First-principles data

Cd$_2$ZnS$_2$Se (I$\bar{4}$m2, no. 119), +0.5% biaxial strain in the (001) plane
functional: GGA-PBEsol
a: 4.071 Å
unit-cell parameter c: 17.32 Å
crystal density: 5.013 g/cm3
mean NN distance: 2.459 Å
distance from zinc to the closest atom in its first coordination shell: 2.365 Å
distance from zinc to the furthest atom in its first coordination sphere: 2.365 Å

Bi$_2$O$_3$ (P$\bar{3}$m1, no. 164), at 3 GPa
functional: GGA-PBE
ΔV/V$_0$: -2.497 %

Nb2TiTaO8 (Cm)
functional: r²SCAN
electronic density of states near the Fermi level (within about 0.4 eV): 0.171 states/eV per atom

WS$_2$ (P6$_3$/mmc, no. 194), at 2 GPa
functional: GGA-PBE
calculated E$_g$^dir: 1.869 eV
observed: WS2 (P63/mmc) at ambient pressure: smallest direct gap = 1.98 eV (300 K, A exciton transition energy, exciton binding not added)